Calculations on orthorhombic Ca2AlSi (Amm2) with PET-OMat-S (machine-learned potential) yield a V/N of 26.0 Å3/atom.